With DFT-r2SCAN, we obtain for Ga substituting for Cu in chalcopyrite CuBSe2 [I-42d] (1 in 8) a calculated widest DOS gap near the Fermi level E$_{F}$ of 0.334 eV and a calculated E$_{LUMO}$ − E$_{HOMO}$ of 0.000 eV.
With DFT-HSE06, we obtain for orthorhombic RhMg$_{2}$Sr (001) [Cmcm, #63] (t$_{film}$ = 16.0 Å) a calculated VBM–CBM gap of 0.00 eV.
With r2SCAN+D3(BJ)+SOC, we obtain for a neutral vacant Au site (4-fold site) in tetragonal Sn$_{4}$Au$_{3}$Ba$_{2}$Ge [P$\bar{4}$m2, #115] (simulation box of 30 atoms) a density of electronic states g(E) within roughly 0.4 eV on either side of the Fermi level of 0.389 states/eV per atom.
With WC, we obtain for tetragonal Pt5LuAs [#123] a density of electronic states g(E) within roughly 0.4 eV on either side of the Fermi level of 0.267 states/eV per atom.